Calculations on MgPd6Ga (Cmmm) with DFT-r2SCAN yield an E_f of -0.46 eV per atom.
With DFT-r2SCAN, we obtain for SrScAsH2 (Cmcm, no. 63) an E_f of -1.08 eV per atom.
Calculations on ZnMoTeO6 (P21212) with r2SCAN+rVV10 yield an E_f of -1.71 eV per atom.
With r2SCAN+rVV10, we obtain for Sr3RhSb2 (Pnma) an E_f of -1.00 eV per atom.
Calculations on Pd3Pt (I4/mmm, no. 139) with DFT-r2SCAN yield an E_f of -0.02 eV per atom.
Calculations on Co3Ir2 (P2/c, no. 13) with DFT-r2SCAN yield an E_f of 0.07 eV per atom.
Calculations on SmHS (P-6m2) with DFT-r2SCAN yield an E_f of -1.78 eV per atom.
With r2SCAN+rVV10, we obtain for C6H6CdN4 (P-1, no. 2) an E_f of 0.04 eV per atom.
With r2SCAN+rVV10, we obtain for Ba4Ge2Te5Se3 (P1) an E_f of -1.39 eV per atom.
Calculations on Rb2NaScSb2 (Ibam) with r2SCAN+rVV10 yield an E_f of -0.82 eV per atom.
Calculations on β-Tl2UO2(TeO3)2 with r2SCAN+rVV10 yield an E_f of -1.77 eV per atom.
Calculations on Pd7GaGe2 (I4/mmm) with DFT-r2SCAN yield an E_f of -0.49 eV per atom.
Calculations on Ti3Zn2In2 (Cmmm, no. 65) with DFT-r2SCAN yield an E_f of -0.26 eV per atom.
With DFT-r2SCAN, we obtain for Sc2ZrRh (Imm2, no. 44) an E_f of -0.50 eV per atom.
With DFT-r2SCAN, we obtain for ordered Hf0.5Ti1.5CSb (P3m1, no. 156) an E_f of -0.77 eV per atom.
Calculations on Cs2PbO2 (P-1) with r2SCAN+rVV10 yield an E_f of -1.43 eV per atom.